First-principles data

Hf$_{2}$Ga$_{2}$Al (#12); r2SCAN meta-GGA; nearest-neighbour Ga–Al distance 2.47 Å; Ga–Ga nearest-neighbor distance 2.47 Å; nearest-neighbour Hf–Ga distance 2.79 Å
RhCu2Au (I4/mmm); r2SCAN meta-GGA; nearest-neighbour Cu–Au distance 2.63 Å; nearest-neighbour Rh–Cu distance 2.63 Å
UTaB$_{4}$ (#191); r2SCAN meta-GGA; B–B nearest-neighbor distance 1.78 Å; nearest-neighbour Ta–B distance 2.44 Å; nearest-neighbour U–B distance 2.69 Å
Sc$_{2}$RuAu (#225); r2SCAN meta-GGA; nearest-neighbour Sc–Au distance 2.84 Å; nearest-neighbour Sc–Ru distance 2.84 Å
Y2Te (Pnma); r2SCAN+rVV10; nearest-neighbour Y–Te distance 3.11 Å
Li$_{2}$PdGa (#216); r2SCAN meta-GGA; nearest-neighbour Li–Ga distance 2.62 Å; nearest-neighbour Li–Pd distance 2.62 Å
Pd$_{3}$Zn (#194); r2SCAN meta-GGA; Pd–Pd nearest-neighbor distance 2.72 Å; nearest-neighbour Pd–Zn distance 2.73 Å
BaAg2Se2 (I41/amd); r2SCAN+rVV10; nearest-neighbour Ag–Se distance 2.49 Å; nearest-neighbour Ba–Se distance 3.22 Å
EuHo$_{2}$S$_{4}$ (#62); r2SCAN meta-GGA; nearest-neighbour Ho–S distance 2.66 Å; nearest-neighbour Eu–S distance 3.04 Å
Cs2MnVBr6 (Fm-3m); r2SCAN+U+rVV10; nearest-neighbour V–Br distance 2.66 Å; nearest-neighbour Mn–Br distance 2.68 Å; nearest-neighbour Cs–Br distance 3.78 Å
Sc$_{3}$Au$_{2}$In$_{2}$ (#65); r2SCAN meta-GGA; Au–Au nearest-neighbor distance 2.73 Å; nearest-neighbour Au–In distance 2.81 Å; nearest-neighbour Sc–Au distance 2.88 Å; nearest-neighbour Sc–In distance 3.15 Å
Ba$_{2}$Ag$_{2}$SeSF$_{2}$ (#99); r2SCAN meta-GGA; nearest-neighbour Ba–F distance 2.64 Å; nearest-neighbour Ag–S distance 2.69 Å; nearest-neighbour Ag–Se distance 2.77 Å
BaPb$_{5}$S$_{6}$ (#12); r2SCAN+rVV10; nearest-neighbour Pb–S distance 2.90 Å; nearest-neighbour Ba–S distance 3.08 Å
La$_{5}$YAs$_{6}$ (#12); r2SCAN+rVV10; nearest-neighbour Y–As distance 2.99 Å; nearest-neighbour La–As distance 3.06 Å
NbSbSe4 (C2/m); r2SCAN+rVV10; nearest-neighbour Nb–Se distance 2.58 Å; nearest-neighbour Sb–Se distance 2.77 Å
Sc6FeCo5 (Immm); r2SCAN meta-GGA; nearest-neighbour Sc–Co distance 2.71 Å; nearest-neighbour Sc–Fe distance 2.75 Å
Co(O$_{2}$)F$_{4}$ (#2); r2SCAN+U+rVV10; O–O nearest-neighbor distance 1.16 Å; nearest-neighbour Co–F distance 1.76 Å
PbSmCuSe$_{3}$ (#63); r2SCAN+rVV10; nearest-neighbour Cu–Se distance 2.45 Å; nearest-neighbour Sm–Se distance 2.89 Å; nearest-neighbour Pb–Se distance 3.10 Å
SrNiBN (#129); r2SCAN meta-GGA; nearest-neighbour B–N distance 1.39 Å; nearest-neighbour Ni–B distance 2.14 Å; nearest-neighbour Sr–N distance 2.62 Å
Sc2Pt9Bi (P4/mmm); r2SCAN meta-GGA; Pt–Pt nearest-neighbor distance 2.79 Å; nearest-neighbour Sc–Pt distance 2.80 Å; nearest-neighbour Pt–Bi distance 2.84 Å
VPt14Zn (P4/mmm); r2SCAN meta-GGA; nearest-neighbour V–Pt distance 2.72 Å; Pt–Pt nearest-neighbor distance 2.73 Å; nearest-neighbour Pt–Zn distance 2.74 Å
Y$_{7}$SbAs$_{5}$ (#63); r2SCAN+rVV10; nearest-neighbour Y–As distance 2.79 Å; nearest-neighbour Y–Sb distance 3.09 Å
Ba$_{2}$Sr$_{6}$Ca$_{3}$ (#71); r2SCAN meta-GGA; nearest-neighbour Sr–Ca distance 3.81 Å; nearest-neighbour Ba–Sr distance 4.24 Å
Li$_{3}$TbAs$_{2}$ (#164); r2SCAN meta-GGA; nearest-neighbour Li–As distance 2.54 Å; Li–Li nearest-neighbor distance 2.63 Å; nearest-neighbour Tb–As distance 2.98 Å
Sc6Zn23Ge (Fm-3m); r2SCAN meta-GGA; Zn–Zn nearest-neighbor distance 2.51 Å; nearest-neighbour Sc–Ge distance 2.63 Å
HfFe$_{3}$Co$_{8}$Ga$_{4}$ (#166); r2SCAN meta-GGA; nearest-neighbour Co–Ga distance 2.44 Å; nearest-neighbour Fe–Co distance 2.44 Å; nearest-neighbour Hf–Co distance 2.53 Å
LiBa$_{2}$PuO$_{6}$ (#225); r2SCAN+U; nearest-neighbour Pu–O distance 2.00 Å; nearest-neighbour Li–O distance 2.17 Å; nearest-neighbour Ba–O distance 2.95 Å
C$_{10}$H$_{18}$CaCl$_{2}$F$_{2}$N$_{2}$O$_{4}$ (#4); r2SCAN+rVV10; nearest-neighbour C–N distance 1.32 Å; nearest-neighbour H–Cl distance 2.15 Å; nearest-neighbour Ca–O distance 2.27 Å
Mg$_{6}$PdGa$_{3}$ (#11); r2SCAN meta-GGA; nearest-neighbour Mg–Pd distance 2.69 Å; nearest-neighbour Mg–Ga distance 2.78 Å
Cs5At2Cl3 (C2/m); r2SCAN+rVV10; nearest-neighbour Cs–Cl distance 3.34 Å; nearest-neighbour Cs–At distance 3.95 Å
TiFeAl$_{2}$ (#123); r2SCAN meta-GGA; nearest-neighbour Fe–Al distance 2.62 Å; Ti–Ti nearest-neighbor distance 2.75 Å
Ca$_{3}$La$_{2}$Rh$_{2}$ (#12); r2SCAN meta-GGA; nearest-neighbour La–Rh distance 2.67 Å; nearest-neighbour Ca–Rh distance 3.11 Å